DFT results

* W3S2Se4 (P3m1, No. 156), +1.5% uniaxial strain along [11-20]: r2SCAN+D3(BJ) mean electron mass 0.40 electron masses
* Cu2CdSiS2Se2 (C2, No. 5), +2.25% shear strain between [100] and [010]: DFT (PBEsol) mean electron mass 0.11 electron masses
* RbMgSb (P4/nmm, No. 129): DFT-LDA mean electron mass 0.27 electron masses
* Li10SiP2S12 (P42mc, No. 105): r2SCAN meta-GGA mean electron mass 0.56 electron masses
* S (P-1), at 0.5 GPa: r2SCAN+D3(BJ) (remark: doubtful) mean electron mass 1.05 electron masses
* AuScBrI3 (P1): rVV10 mean electron mass 0.37 electron masses
* SiN2 (Pa-3), +2.4% uniaxial strain along [001]: r2SCAN meta-GGA mean electron mass 0.62 electron masses
* cubic CaSiO3 perovskite (Pm-3m), at 6 GPa: r2SCAN meta-GGA mean electron mass 0.40 electron masses